Simulation summary

[HISS] •Si≡C3 defect near the Al2O3/4H-SiC(0001) interface, 0.8 Å into the 4H-SiC from interface 1, the Si face, (0001), of 4H-SiC against Al2O3, total charge 0, reaction: Si• + HCl → Si-Cl + H (remark: one path at one site in one model; the path dips below its end; not checked against measurements): energy of the final state relative to the neutral dangling bond alone and HCl in the gas = 0.31 eV